1. Ge1 Mg1 O4 Sn2, 2D sheet: DFT-LDA (remark: doubtful: the cell and its end members may not have kept one structure) mixing energy relative to isostructural MgSn3O4 and MgGe3O4 sheets 3.971 meV per atom
2. Ge2 Mg1 O4 Sn1, 2D sheet: r2SCAN meta-GGA (remark: doubtful: the cell and its end members may not have kept one structure) mixing energy relative to isostructural MgSn3O4 and MgGe3O4 sheets -2.986 meV per atom